Simulation summary

At the r2SCAN level, orthorhombic SrPtSi₂ (Cmcm, no. 63) shows a B0 of 99 GPa.

According to r2SCAN, Cu9O2(PO4)4(OH)2 (P-1) has a B0 of 106 GPa.

According to r2SCAN, Sc6Au2ON (Fm-3m) has a B0 of 129 GPa.

At the r2SCAN level, tetragonal V₂MnRu₅ (I4/mmm, no. 139) shows a B0 of 249 GPa.

According to r2SCAN, tetragonal MgRh₂B₂ (I4/mmm, no. 139) has a B0 of 205 GPa.

At the r2SCAN level, tetragonal Pd₂TaIn (P4/mmm, no. 123) shows a B0 of 167 GPa.

According to r2SCAN, monoclinic Ba₂TaN₃ (C2/c, no. 15) has a B0 of 66 GPa.

According to r2SCAN+rVV10, monoclinic ordered Ba₂.₅Sr₀.₅Sb₂ (C2/m, no. 12) has a B0 of 27 GPa.

According to r2SCAN, tetragonal LaPt₂Al₂ (I4/mmm, no. 139) has a B0 of 123 GPa.

At the r2SCAN level, MgRu6Ga5 (Immm) shows a B0 of 196 GPa.

At the r2SCAN level, antiperovskite Mn3InN (Pm-3m) shows a B0 of 103 GPa.

According to r2SCAN, orthorhombic TaRhAu₂ (Pmma, no. 51) has a B0 of 182 GPa.

According to r2SCAN, monoclinic La₂FeN₃ (C2/c, no. 15) has a B0 of 126 GPa.

According to r2SCAN+rVV10, monoclinic TiTeSe (P2₁/m, no. 11) has a B0 of 29 GPa.

At the r2SCAN level, monoclinic Rb₂SiH₂F₄ (C2/m, no. 12) shows a B0 of 26 GPa.

At the r2SCAN level, Sr2Pd3AuGe4 (P-4m2) shows a B0 of 91 GPa.

At the r2SCAN level, EuHgSn (P63mc) shows a B0 of 48 GPa.

According to r2SCAN, orthorhombic HfZr₃N (Pmn2₁, no. 31) has a B0 of 126 GPa.

At the r2SCAN level, monoclinic Fe₂VS₄ (Cm, no. 8) shows a B0 of 74 GPa.

According to r2SCAN, YGaGe2 (P4/mmm) has a B0 of 78 GPa.

At the r2SCAN level, cubic Rh₂CuGa (Fm-3m, no. 225) shows a B0 of 216 GPa.

According to r2SCAN, tetragonal Y₂Ni₄AlSi₃ (P-4m2, no. 115) has a B0 of 144 GPa.

According to r2SCAN+rVV10, monoclinic Cs₃BP₂ (C2/c, no. 15) has a B0 of 18 GPa.

At the r2SCAN level, orthorhombic La₃CuAg₃ (Imm2, no. 44) shows a B0 of 53 GPa.

According to r2SCAN, tetragonal Ba₂Zn₃Ga₄Al (P-4m2, no. 115) has a B0 of 54 GPa.

At the r2SCAN level, trigonal Cu₂ScAlO₄ (P-3m1, no. 164) shows a B0 of 163 GPa.

At the r2SCAN+U level, tetragonal HoCrO₄ (I4₁22, no. 98) shows a B0 of 146 GPa.

According to r2SCAN, tetragonal HfNbMn₂ (I4/mmm, no. 139) has a B0 of 117 GPa.

At the r2SCAN level, Sc4C2Se (Cmcm) shows a B0 of 116 GPa.

According to r2SCAN, hexagonal Y₃Mg₃CuAuGa (P-6, no. 174) has a B0 of 68 GPa.

At the r2SCAN level, cubic PrFe₄Sb₁₂ (Im-3, no. 204) shows a B0 of 76 GPa.

At the r2SCAN level, rhombohedral Ba₂Mg₁₇ (R-3m, no. 166) shows a B0 of 32 GPa.